DFT results

DFT-LDA predicts that MoAlGe (space group P3212, #153) has a N(E) within ~0.4 eV of EF of 0.482 states/eV per atom.

MACE-MPA-0 (machine-learned potential) gives tellurium-site antimony (SbTe) in InGaSeTe (space group R3m, #160) (substituted fraction x = 1/7) (remark: doubtful: it includes the strain energy of another functional's geometry) a substitution energy E_sub of 1.18 eV.

GGA-PBE predicts that RuNiAl2(110) surface (space group P4/mmm, #123) (8.4 Å slab) has an E_vac − EF of 4.80 eV.

PET-MAD-S 1.6 (machine-learned potential) gives Sr2Pb2Bi2AsCl3 (space group Cm, #8) a bulk elastic modulus of 29 GPa.